Li2IrO4 [C2/m] was studied in r2SCAN, where its average Li Bader charge equals 0.90 e, its average Ir Bader charge equals 2.25 e and its average O Bader charge equals -1.01 e.